baddeleyite-type hafnium dioxide, F_O center, charge 0, spin 1/2, on the O site with 3 Hf at a mean 2.08 Å, about C1 symmetry, nucleus: Hf with 7 O at 2.06 to 2.28 Å, 3.27 Å from the atom with the most spin by DD-PBE0 on HSE06 geometries (remark: hardly checked against measurements for such a metal; the orbital term is left out, and may be large; the isotropic part lacks core polarization) -> isotropic ¹⁷⁷Hf hyperfine coupling a -5.85 MHz, axial ¹⁷⁷Hf hyperfine coupling b (A∥ = a + 2b) 2.42 MHz